DFT results

O/Ni(100) (single adatom) by RPBE → nearest-neighbor Ni distance at the lowest-energy site 1.97 angstrom, adatom height at the lowest-energy site, relative to the outermost atom of the clean surface 0.92 angstrom, atoms-in-molecules (AIM) charge at the lowest-energy site -0.96 e, Hirshfeld spin moment (absolute value) of the adsorbed atom at its global-minimum adsorption site 0.13 μB